DFT results

- K$_5$AuO$_2$Se (P4/mmm, no. 123): SCAN+rVV10 formation energy -1.27 eV/atom
- YRu3AlSn (P63/mmc): HSE06 (remark: doubtful: it includes the strain energy of another functional's geometry) formation energy -0.31 eV/atom
- NiPtCu12 (P-1): HSE06 formation energy -0.03 eV/atom
- CaOsPtSi2 (I-4m2): HSE06 (remark: doubtful: it includes the strain energy of another functional's geometry) formation energy -0.86 eV/atom
- AuCuIn2 (P-6m2): PBEsol formation energy 0.04 eV/atom
- Sc$_2$Pt$_6$B (Fm$\bar{3}$m, no. 225): r2SCAN formation energy -1.02 eV/atom
- Ga$_6$Se$_3$S$_2$ (R$\bar{3}$m, no. 166): r2SCAN formation energy -0.37 eV/atom
- In2AlN3 (Cm): SevenNet-0 (machine-learned potential) formation energy -0.37 eV/atom
- MgSc2Ru (P4/mmm): LDA (remark: doubtful: it includes the strain energy of another functional's geometry) formation energy -0.38 eV/atom
- CoIrAgCu (Pmm2, no. 25): PBEsol formation energy 0.33 eV/atom
- Ti2MoCu (Fm-3m): WC (remark: doubtful: it includes the strain energy of another functional's geometry) formation energy -0.12 eV/atom
- CoNi3Cu3 (I4mm): MACE-MPA-0 (machine-learned potential) formation energy 0.06 eV/atom
- FeVP$_2$O$_8$F$_2$ (P$\bar{1}$, no. 2): GAM formation energy -1.97 eV/atom
- Zn$_8$Se$_5$STe$_2$ (F222, no. 22): LDA (remark: doubtful: it includes the strain energy of another functional's geometry) formation energy -0.34 eV/atom
- Mg$_3$S$_2$Te (P6$_3$mc, no. 186): r2SCAN formation energy -1.40 eV/atom
- MgPtO$_3$ (P6$_3$22, no. 182): HSE06 formation energy -1.24 eV/atom